Computed values

At the r2SCAN level, hexagonal Sn2In3NiY3 [P-62m] shows an avg. Bader charge (Y) of 1.57 e, an avg. Bader charge (Ni) of -0.90 e, an avg. Bader charge (In) of -0.30 e and an avg. Bader charge (Sn) of -1.46 e.
According to r2SCAN, tetragonal PtMoTa2 [P4/mmm] has an avg. Bader charge (Ta) of 1.08 e, an avg. Bader charge (Mo) of -0.35 e and an avg. Bader charge (Pt) of -1.80 e.
At the r2SCAN level, tetragonal Pd3MnLa2Sb4 [P-4m2] shows an avg. Bader charge (La) of 1.61 e, an avg. Bader charge (Mn) of 0.62 e, an avg. Bader charge (Pd) of -0.76 e and an avg. Bader charge (Sb) of -0.39 e.
According to r2SCAN, monoclinic Au2BaAs2 [C2/m] has an avg. Bader charge (Ba) of 1.40 e, an avg. Bader charge (Au) of -0.44 e and an avg. Bader charge (As) of -0.26 e.
According to r2SCAN, hexagonal Ga9Co2Sr [P6/mmm] has an avg. Bader charge (Sr) of 1.40 e, an avg. Bader charge (Co) of -0.67 e and an avg. Bader charge (Ga) of -0.01 e.
At the r2SCAN level, orthorhombic InLa2NaS5 [Cmc2_1] shows an avg. Bader charge (Na) of 0.85 e, an avg. Bader charge (La) of 1.95 e, an avg. Bader charge (In) of 1.33 e and an avg. Bader charge (S) of -1.22 e.
At the r2SCAN level, hexagonal SnInBa [P-6m2] shows an avg. Bader charge (Ba) of 1.24 e, an avg. Bader charge (In) of -0.43 e and an avg. Bader charge (Sn) of -0.81 e.
At the r2SCAN level, tetragonal AuRhFe2 [I4/mmm] shows an avg. Bader charge (Fe) of 0.64 e, an avg. Bader charge (Rh) of -0.48 e and an avg. Bader charge (Au) of -0.80 e.
According to r2SCAN, trigonal TiHgTeO6 [P-31c] has an avg. Bader charge (Hg) of 1.26 e, an avg. Bader charge (Ti) of 2.35 e, an avg. Bader charge (Te) of 3.43 e and an avg. Bader charge (O) of -1.17 e.
According to r2SCAN, trigonal Be2CaP2 [P-3m1] has an avg. Bader charge (Ca) of 1.42 e, an avg. Bader charge (Be) of 1.61 e and an avg. Bader charge (P) of -2.32 e.
According to r2SCAN, orthorhombic MoCsSbO6 [Ima2] has an avg. Bader charge (Cs) of 0.92 e, an avg. Bader charge (Mo) of 2.88 e, an avg. Bader charge (Sb) of 3.15 e and an avg. Bader charge (O) of -1.16 e.
According to r2SCAN+U+rVV10, monoclinic MnLiCs2Cl6 [C2/m] has an avg. Bader charge (Cs) of 0.88 e, an avg. Bader charge (Li) of 0.91 e, an avg. Bader charge (Mn) of 1.60 e and an avg. Bader charge (Cl) of -0.71 e.
At the r2SCAN level, hexagonal Zn3Cu [P6_3/mmc] shows an avg. Bader charge (Cu) of -0.20 e and an avg. Bader charge (Zn) of 0.07 e.
According to r2SCAN, orthorhombic InRh2P [Pmmn] has an avg. Bader charge (Rh) of -0.33 e, an avg. Bader charge (In) of 0.58 e and an avg. Bader charge (P) of 0.09 e.
At the r2SCAN+rVV10 level, orthorhombic Sn2Ca5Te2 [Cmce] shows an avg. Bader charge (Ca) of 1.39 e, an avg. Bader charge (Sn) of -1.91 e and an avg. Bader charge (Te) of -1.56 e.
According to r2SCAN, FrAl(SO4)2 [P-3] has an avg. Bader charge (Fr) of 0.95 e, an avg. Bader charge (Al) of 2.64 e, an avg. Bader charge (S) of 4.14 e and an avg. Bader charge (O) of -1.48 e.
According to r2SCAN, tetragonal Ga2Pd2Ba [I4/mmm] has an avg. Bader charge (Ba) of 1.27 e, an avg. Bader charge (Pd) of -0.91 e and an avg. Bader charge (Ga) of 0.28 e.
At the r2SCAN+rVV10 level, Na3Ag3MgBr8 [R-3m] shows an avg. Bader charge (Na) of 0.87 e, an avg. Bader charge (Ag) of 0.54 e, an avg. Bader charge (Mg) of 1.71 e and an avg. Bader charge (Br) of -0.74 e.
According to r2SCAN, tetragonal Zn4YBa3 [P4/mmm] has an avg. Bader charge (Ba) of 1.02 e, an avg. Bader charge (Y) of 1.47 e and an avg. Bader charge (Zn) of -1.14 e.
At the r2SCAN level, monoclinic SrP3 [C2/m] shows an avg. Bader charge (Sr) of 1.46 e and an avg. Bader charge (P) of -0.49 e.
According to r2SCAN, tetragonal Bi2NiTi4 [I4/mcm] has an avg. Bader charge (Ti) of 1.05 e, an avg. Bader charge (Ni) of -1.70 e and an avg. Bader charge (Bi) of -1.25 e.
According to r2SCAN, orthorhombic MoNbZr [Imma] has an avg. Bader charge (Zr) of 1.27 e, an avg. Bader charge (Nb) of -0.18 e and an avg. Bader charge (Mo) of -1.10 e.
According to r2SCAN, tetragonal AlRh5Mg2Si2 [P4/mbm] has an avg. Bader charge (Mg) of 1.64 e, an avg. Bader charge (Rh) of -1.40 e, an avg. Bader charge (Al) of 1.79 e and an avg. Bader charge (Si) of 0.96 e.
According to r2SCAN, tetragonal Sn2ZnSc2 [P4/mbm] has an avg. Bader charge (Sc) of 1.43 e, an avg. Bader charge (Zn) of -0.31 e and an avg. Bader charge (Sn) of -1.28 e.